Calculated properties

Compound & System & Method & Remark & Result \\
\hline
4-cation-layer unsupported (010) slab of polar Pmn2_1 HfO2 & indexed with a = 3.4 Å, b = 5.1 Å, c = 3.8 Å, no adsorbates & r2SCAN on r2SCAN+rVV10 geometries & not checked against measurements & surface energy σ (mean of both faces) 1.03 J/m2; E_rel (reference: bulk monoclinic P21/c) 539.4 meV per cation; ΔE_bulk of the parent phase relative to the m-phase (P21/c) 125.0 meV per cation; magnitude of the vacuum potential step across the slab 0.00 eV \\
freestanding (001)-oriented antipolar Pbca ZrO2 thin film with a thickness of 6 cation layers & 10.1 × 5.3 × 5.1 Å cell setting, -3% equibiaxial strain, adsorbate-free & r2SCAN+rVV10 & not checked against measurements & surface energy σ (mean of both faces, relative to the equally strained crystal) 2.02 J/m2; formation energy from unstrained monoclinic (P21/c) bulk 637.6 meV per cation; E_bulk(parent crystal, same strain) − E_bulk(monoclinic P21/c, unstrained) 115.0 meV per cation; magnitude of the vacuum potential step across the slab 0.00 eV \\